[GGA-PBEsol] W (Im-3m), randomly placed Ge atoms on W sites, 12.0 per 100 lattice sites: smallest nearest-neighbour separation between germanium atoms = 2.72 Å, minimum interatomic distance r_min for Ge-W pairs = 2.62 Å, smallest nearest-neighbour separation between tungsten atoms = 2.63 Å